Computed values

When Si: silicon with 1 Ge and 1 P added, and 3 Si removed, in charge state −2, structure 12103d is calculated with PBEsol, the energy from the start is -0.52 eV.